r2SCAN predicts that Er4Pt3 (0001) in No. 166 has a surface energy γ of 1.0 J m-2. r2SCAN gives the (10-10) surface of TiRe4OsN2 in P-3m1 a surface energy γ of 3.0 J m-2. r2SCAN+rVV10 gives the (0 1 0) face of cadmium tellurate (CdTeO4) in No. 14 a surface energy γ of 1.2 J m-2. r2SCAN+rVV10 predicts that the (1 0 1) face of dilithium cyanamide (Li2CN2) in No. 139 has a surface energy γ of 0.4 J m-2. r2SCAN predicts that the (010) surface of Ca3Ni5In in Imma (no spin) has a surface energy γ of 1.0 J m-2. r2SCAN+rVV10 predicts that Sc2Pt2Hg (0 0 1) in No. 51 has a surface energy γ of 0.6 J m-2. PBE gives Y2Hf4W9Re3 (0001) in No. 164 (terminated at a different atomic plane) a surface energy γ of 2.2 J m-2. r2SCAN+rVV10 gives TiGeSe (0 0 1) in No. 129 a surface energy γ of 0.5 J m-2.